| formula | space group | case | method | IP [eV] |
|---|---|---|---|---|
| MoBaO4(001) surface | P2_1/m | 7.5 Å thin film | HLE16 | 7.36 |
| SnFr2I4(100) surface | I4/mmm | 9.2 Å thin film | r²SCAN | 4.80 |